Computed values

Q: What does r2SCAN molecular dynamics give for the recoil ejection of Cl from the surface of hydroxylated α-Al2O3(0001), with 15.3 bridging OH per nm², then modified (added HCl: 0.7 per nm²) (kick along the outward normal to the Cl atom, which has no covalent bonds to the surface and is outermost, 1.37 nm² cell at 0 K, one trajectory after a recoil of 6.084 eV)?
A: The normal kinetic energy of the Cl atom at 10.3 fs is 5.51 eV, the normal kinetic energy of the Cl atom at 19.3 fs is 4.85 eV, the normal kinetic energy of the Cl atom at 28.3 fs is 4.33 eV, the normal kinetic energy of the Cl atom at 38.8 fs is 3.86 eV and the normal kinetic energy of the Cl atom at 50.8 fs is 3.45 eV.